Task: estimate the vdW-DF-cx result for Hf3Se4Te2 [C2/m] (at 1 GPa).
Answer: theoretical Eg 0.00 eV

Q: What does SevenNet-0 (machine-learned potential) give for rhombohedral Zr3PO [R-3]?
A: The lowest optical phonon frequency at Γ (imaginary shown as negative) is 100.5 1/cm.